ordered Ga₀.₅Al₀.₅N (R3m), at 4.5 GPa; HSE06@PBE; calculated Eg 4.22 eV
rutile-type PdF2 (P42/mnm); optB88-vdW; calculated Eg 0.00 eV
ordered Sc₀.₅Al₀.₅N (P4̄m2), -1% biaxial strain in the (001) plane; DFT (PBEsol); calculated Eg 2.11 eV
B2 N1 P1 (P3m1), at 3 GPa; GFN1-xTB (tight binding); calculated Eg 1.29 eV